First-principles data

[PBE] Ce₄AuAgCu₂ (space group Pmmm): V/N = 22 Å3/atom
[PET-MAD-S 1.6 (machine-learned potential)] In₄NPAs₂ (space group R3m): V/N = 24 Å3/atom